ordered Rb₀.₅K₀.₅ClF (I4mm, #107) | r2SCAN meta-GGA | m_n* parallel to the (001) plane 4.8 mₑ | electron effective mass along c 1.1 mₑ
F₅FeK₂ (C2/m, #12) | r2SCAN+U | effective electron mass in the b direction 21 mₑ
C₃H₆N₈Na₂O₄ (P1̄, #2) | r2SCAN+rVV10 | electron mass 6° off the a-axis 6.4 mₑ | electron effective mass m_e* at 17° from the (001) normal 12 mₑ | electron effective mass at 20° from the b axis 46 mₑ
orthorhombic perovskite O₃RhSm | r2SCAN meta-GGA | effective electron mass in the a direction 1.7 mₑ | electron effective mass along c 1.8 mₑ
K2Pt(NO2)3Cl3 (P21/m) | r2SCAN meta-GGA | effective electron mass in the b direction 2.0 mₑ | electron mass 21° off the a-axis 3.4 mₑ | effective mass m_n* for electrons 2° away from [101] 3.9 mₑ
C₆H₂₈As₄N₂O₂₀Zn₄ (P1̄, #2) | r2SCAN+rVV10 | electron mass 11° off the a-axis 0.43 mₑ | electron effective mass at 4° from the b axis 0.51 mₑ | effective mass of electrons along the ab-plane normal 3.5 mₑ
Ag2SnF6 (P21/c) | r2SCAN meta-GGA | effective mass of electrons at an angle of 4° to the normal of the (100) plane 0.52 mₑ | effective electron mass in the b direction 0.56 mₑ | electron m* at 4° relative to the c axis 0.57 mₑ
BiNb₃O₂₄P₆ (R3, #146) | r2SCAN meta-GGA | m_n* parallel to the (001) plane 6.5 mₑ | electron effective mass along c 9.6 mₑ
CeCu₂S₅Sr₂ (C2/m, #12) | r2SCAN meta-GGA | effective electron mass in the b direction 7.2 mₑ
α-Bi₂Mg₃ (P3̄m1, #164) | r2SCAN+rVV10 | m_n* parallel to the (001) plane 0.20 mₑ | electron effective mass along c 0.15 mₑ
CuLi₄Ni₃O₈ (C2/m, #12) | r2SCAN+U | effective electron mass in the b direction 2.9 mₑ | electron m* at 4° relative to the c axis 3.2 mₑ | effective mass of electrons at an angle of 4° to the normal of the (100) plane 8.7 mₑ
C₁₅H₉NO₃ (P2₁, #4) | r2SCAN+rVV10 | effective electron mass in the b direction 0.91 mₑ | effective mass m_n* for electrons 4° away from [101̄] 4.4 mₑ | effective mass m_n* for electrons 26° away from [101] 22 mₑ
HfPaSe₄ (C2/m, #12) | r2SCAN+rVV10 | effective electron mass in the b direction 0.63 mₑ | electron effective mass along c 0.72 mₑ | m_e* (⊥ bc) 19 mₑ
AgF₆NaRb (C2, #5) | r2SCAN meta-GGA | effective mass m_n* for electrons 2° away from [101] 17 mₑ
Ba₂Cu₂F₁₂Fe (P1̄, #2) | r2SCAN+U | electron mass 14° off the a-axis 7.7 mₑ | effective mass m_n* for electrons 18° away from [011̄] 19 mₑ
K₂P₂Rb₂Zn (R3̄m, #166) | r2SCAN+rVV10 | m_n* parallel to the (001) plane 0.31 mₑ | electron effective mass along c 0.28 mₑ
Cl₇Cs₃P (P4/mbm, #127) | r2SCAN+rVV10 | m_n* parallel to the (001) plane 6.8 mₑ
KCrO2 (R-3m) | r2SCAN+U | m_n* parallel to the (001) plane 2.7 mₑ | electron effective mass along c 7.7 mₑ
Li2BaZrF8 (I-4) | r2SCAN meta-GGA | m_n* parallel to the (001) plane 25 mₑ
Sr2NpPuO6 (P21/c) | r2SCAN meta-GGA | electron m* at 8° relative to the c axis 5.9 mₑ | effective electron mass in the b direction 6.9 mₑ | effective mass of electrons at an angle of 8° to the normal of the (100) plane 30 mₑ
AlFe₂O₄ (I4̄m2, #119) | r2SCAN+U | m_n* parallel to the (001) plane 1.3 mₑ
RbAgLa2Br8 (P2/m) | r2SCAN+rVV10 | effective electron mass in the b direction 17 mₑ | effective mass m_n* for electrons 4° away from [101̄] 21 mₑ
K3BiHg2O6 (C2/m) | r2SCAN meta-GGA | effective mass m_n* for electrons 4° away from [101̄] 0.39 mₑ | effective electron mass in the b direction 0.80 mₑ | effective mass m_n* for electrons 2° away from [101] 0.83 mₑ
Cs3NbF6 (P-1) | r2SCAN meta-GGA | effective mass m_n* for electrons 2° away from [11̄0] 33 mₑ